First-principles data

When Mg4RhZn3 (P4/mmm) is calculated with r²SCAN, the stiffness matrix element C11 is 143 GPa, the stiffness matrix element C12 is 10.1 GPa, the stiffness matrix element C13 is 68.1 GPa, the stiffness matrix element C33 is 79.5 GPa, the stiffness matrix element C44 is 72.9 GPa and the stiffness matrix element C66 is 16.1 GPa.

We ran r²SCAN on CsLaPdO3 (C2/m) and found that its E_form is -2.16 eV atom⁻¹.